Computed values

compound  symmetry  case  functional  remark  result
GaN  -  O replacing N complexed with interstitial N  hybrid DFT (HSE06)  O_N–N_i(-2) has rearranged away from the named sites  E_bind (energy released on pairing) for O_N• + Nᵢ′ + 2 e⁻ → (O_N-Nᵢ)′′ 2.16 eV
wurtzite AlN  P63mc  Ge on Al's site next to Si on Al's site  DFT (r2SCAN)  -  E_bind (energy released on pairing) for Ge_Al• + Si_Al• → (Ge_Al-Si_Al)•• -0.58 eV; E_bind (energy released on pairing) for Ge_Al′ + Si_Al• → (Ge_Al-Si_Al)× 0.79 eV; E_bind (energy released on pairing) for Ge_Al′ + Si_Al′ → (Ge_Al-Si_Al)′′ 1.09 eV
bixbyite In2O3  Ia-3  vacancy of In next to interstitial F  hybrid DFT (HSE06)  v_In–F_i(0) can rearrange into a lower defect; the host may rearrange around v_In–F_i(0); v_In–F_i can rearrange into a lower defect; v_In(+2) can rearrange into a lower defect; the host may rearrange around v_In(+2); F_i(+1) can rearrange into a lower defect; F_i can rearrange into a lower defect  E_bind (energy released on pairing) for Fermi level at the host's own trapped hole's level -0.15 eV
diamond cubic Si  Fd-3m  Au on Si's site next to Bi on Si's site  hybrid DFT (HSE06)  -  E_bind (energy released on pairing) for Au_Si× + Bi_Si• → (Au_Si-Bi_Si)• 0.24 eV; E_bind (energy released on pairing) for Au_Si′ + Bi_Si• → (Au_Si-Bi_Si)× 0.68 eV; E_bind (energy released on pairing) for Au_Si′ + Bi_Si× → (Au_Si-Bi_Si)′ 1.07 eV
α-quartz GeO2  P3121  N on O's site next to a vacancy of O  DFT (r2SCAN)  N_O–v_O(+2) has rearranged away from the named sites; a lower state of N_O–v_O(+2) may be missing  E_bind (energy released on pairing) for N_O× + V_O•• → (N_O-V_O)•• 0.57 eV
monoclinic HfO₂  -  In replacing Hf complexed with Mg replacing Hf  PBE0  the host may rearrange around In_Hf–Mg_Hf(+2); the host may rearrange around In_Hf(+1); the host may rearrange around Mg_Hf(+1)  E_bind (energy released on pairing) for In_Hf• + Mg_Hf• → (In_Hf-Mg_Hf)•• 0.70 eV
monoclinic O₂Zr  P2₁/c  Ga replacing Zr complexed with Ge replacing Zr  hybrid DFT (HSE06)  the host may rearrange around Ga_Zr–Ge_Zr(+2); the host may rearrange around Ga_Zr(+2)  E_bind (energy released on pairing) for Fermi level at the host's own trapped hole's level 0.36 eV
sapphire (Al₂O₃)  -  C replacing Al complexed with interstitial O  hybrid DFT (HSE06)  the host may rearrange around C_Al–O_i(+3); the host may rearrange around O_i(+2)  E_bind (energy released on pairing) for E_F at the VBM 0.95 eV
ordered Hf₀.₅Zr₀.₅O₂  Pc  Sr replacing Hf complexed with Ti replacing Hf, alloy with ordered site occupancy  hybrid DFT (HSE06)  the host may rearrange around Sr_Hf–Ti_Hf(0)  E_bind (energy released on pairing) for neutral pair from neutral constituents 0.72 eV
zinc-blende SiGe  F-43m  C on Si's site next to a vacancy of Si, an ordered alloy  hybrid DFT (HSE06)  C_Si–v_Si(0) can rearrange into a lower defect; C_Si–v_Si can rearrange into a lower defect; C_Si(0) can rearrange into a lower defect  E_bind (energy released on pairing) for C_Si× + V_Si× → (C_Si-V_Si)× 0.19 eV
β-Ga₂O₃  C2/m  C replacing O complexed with interstitial Ga  DFT (r2SCAN)  C_O–Ga_i(+7) may not be converged  E_bind (energy released on pairing) for C_O•••• + Gaᵢ••• → (C_O-Gaᵢ)••••••• -2.39 eV
ZnTe  F-43m  Cl on Te's site next to a vacancy of Zn  hybrid DFT (HSE06)  the host may rearrange around Cl_Te(-1)  E_bind (energy released on pairing) for E_F at the CBM 0.31 eV
low quartz (O₂Si)  -  C replacing Si complexed with Hf replacing Si  PBE0  C_Si–Hf_Si can rearrange into a lower defect  E_bind (energy released on pairing) for C_Si• + Hf_Si× → (C_Si-Hf_Si)• 0.95 eV; E_bind (energy released on pairing) for C_Si× + Hf_Si× → (C_Si-Hf_Si)× 0.71 eV
HfO₄Si  I4₁/amd  N replacing O complexed with Y replacing Hf  hybrid DFT (HSE06)  N_O–Y_Hf(+4) may not be converged; the host may rearrange around N_O–Y_Hf(+4); N_O(+5) may not be converged; the host may rearrange around N_O(+5)  E_bind (energy released on pairing) for N_O••••• + Y_Hf′ → (N_O-Y_Hf)•••• 1.72 eV
InGaZnO4  P2/m  Sn on Ga's site next to a vacancy of Ga, an ordered alloy  hybrid DFT (HSE06)  v_Ga can rearrange into a lower defect  E_bind (energy released on pairing) for E_F at the CBM 1.43 eV
h-BN  -  boron–nitrogen divacancy  PBE0  the host may rearrange around v_B–v_N(+1); v_B can rearrange into a lower defect  E_bind (energy released on pairing) for V_B× + V_N• → (V_B-V_N)• 3.57 eV